DFT results

crystal, symmetry, functional, remark, formation energy per atom [eV atom⁻¹]
Ag3 Al4 Cu1 O8, #166, GGA-PBEsol, -, -2.03
ordered Mg0.5Cd0.5S, #8, GGA-PBEsol, -, -1.02
ZrAuZn2, Fm-3m, HSE, doubtful: it includes the strain energy of another functional's geometry, -0.31
K4NiO4, C2/m, optPBE-vdW, doubtful: it includes the strain energy of another functional's geometry, -1.30
Mn1 Nb1 Ru1 Ti1, #216, HSE, doubtful: it includes the strain energy of another functional's geometry, -0.18
K2SiH6, P-3m1, GGA-PBEsol, -, -0.20
Br2 Cl1 Cs3, #164, HSE, -, -2.01
CsRbBr2F2, Cmcm, DFT-LDA, doubtful: it includes the strain energy of another functional's geometry, -2.05
C4 Lu1 Mn4 Sc1, #22, MACE-MPA-0 (machine-learned potential), -, -0.38
Cl3 Cr1 Cs2 I3 In1, #42, r²SCAN, -, -1.49
Ag2 Al1 Ba1, #194, r²SCAN, -, -0.26
Ga3 In1 S8 Sr2, #16, PET-MAD-S 1.6 (machine-learned potential), -, -1.34
SrCa2Ga2, I4/mmm, r²SCAN, -, -0.34
Se3 Sn2, #167, PET-MAD-S 1.6 (machine-learned potential), -, -0.32
SrRu2SiP, I4mm, optB86b-vdW, doubtful: it includes the strain energy of another functional's geometry, -0.79
C4 Hf8 N1, #166, BEEF-vdW, doubtful: it includes the strain energy of another functional's geometry, -0.94